First-principles data

orthorhombic silver tricyanomethanide (Ima2), (010)-plane biaxial strain: -0.8% by rev-vdW-DF2 (remark: doubtful) → mean electron effective mass 3.89 m_e
C10H22MgN4O16P4 (P-1), at 4 GPa by r2SCAN+D3(BJ) (remark: doubtful) → mean electron effective mass 6.68 m_e